According to r2SCAN on r2SCAN+rVV10 geometries, an M-phase (P21/c) ZrO₂ (111) film with 3 layers of metal ions and vacuum on both sides (nothing adsorbed on either face) (remark: not checked against measurements) has a surface energy (mean of both faces) of 1.32 J/m2, an energy difference E − Em (m: bulk monoclinic P21/c phase) of 680.0 meV per cation and a vacuum-level difference ΔE_vac between the two sides (absolute value) of 0.00 eV.

At the LDA on r2SCAN+rVV10 geometries level, a free-standing (111) film of 3 cation layers cut from monoclinic (P21/c) Hf0.5Zr0.5O2 (Hf and Zr in alternate planes, with 4 × (O replaced by 2 F) on each face per 49 Å² cell) (remark: not checked against measurements) shows a surface energy (mean of both faces, relative to the crystal and free HF and H2O at 0 K) of -0.86 J/m2, a formation energy relative to bulk monoclinic P21/c and gas-phase HF and H₂O at 0 K of -436.3 meV per cation, a ΔE per O → 2 F exchange vs. the bare slab (HF in, H₂O out, negative if favorable) of -1.848 eV and a vacuum-level difference ΔE_vac between the two sides (absolute value) of 0.01 eV.

At the RPBE//rev-vdW-DF2 level, the (211) surface plane of trimolybdenum silicide (Mo₃Si) (space group Pm3̄n, no. 223) (outer planes as cut: Mo2Si2/Mo2/Mo2/Mo2Si2 at depths of 0.0/0.5/1.5/2.0 Å) (remark: not checked against measurements) shows a surface energy (at mid-range chemical potentials) of 2.66 J/m2.

At the PBEsol on r2SCAN+rVV10 geometries level, a vacuum-separated HfO₂ (001) slab containing 6 cation planes and constructed from the antipolar orthorhombic structure (space group Pbca) (indexed with a = 10.0 Å, b = 5.2 Å, c = 5.0 Å, clean slab biaxially strained by -3%) (remark: not checked against measurements) shows a surface energy (mean of both faces, relative to the equally strained crystal) of 1.85 J/m2, a total energy referenced to the zero-strain bulk monoclinic phase (space group P21/c) of 610.5 meV per cation, a ΔE_bulk of the parent crystal at the same strain vs. the strain-free m-phase (P21/c) of 138.6 meV per cation and a vacuum-level difference ΔE_vac between the two sides (absolute value) of 0.00 eV.

According to PBEsol on r2SCAN+rVV10 geometries, a self-supporting (001)-cut sheet of tetragonal anatase (I41/amd) TiO₂ made up of 2 layers of cations (nothing adsorbed on either face) (remark: not checked against measurements) has a surface energy (mean of both faces) of 1.07 J/m2 and a vacuum-level difference ΔE_vac between the two sides (absolute value) of 0.00 eV.

At the one-shot HSE06 on r2SCAN+rVV10 orbitals and geometries level, a free-standing (210) film of 26 cation layers cut from rock salt (Fm-3m) MgO (bare) (remark: not checked against measurements) shows a surface energy (mean of both faces) of 1.74 J/m2 and an energy relative to the bulk rock salt (Fm-3m) phase of 163.3 meV per cation.

According to RPBE//rev-vdW-DF2, the (211) surface plane of platinum dialuminide (PtAl₂) (space group Fm3̄m, no. 225) (remark: not checked against measurements; the surface reconstructs far from this termination) has a surface energy of 1.20 J/m2.

At the LDA on r2SCAN+rVV10 geometries level, a free-standing (0001) film of 5 cation layers cut from layered hexagonal (P63/mmc) GaN (bare slab, Miller indices for a 3.3 × 3.3 × 4.7 Å cell) (remark: not checked against measurements) shows a surface energy (mean of both faces) of 0.53 J/m2, a relative energy (bulk P63mc wurtzite taken as zero) of 612.4 meV per cation, an energy of the crystal that it was cut from relative to the bulk wurtzite (P63mc) phase of 486.9 meV per cation and a vacuum-level difference ΔE_vac between the two sides (absolute value) of 0.02 eV.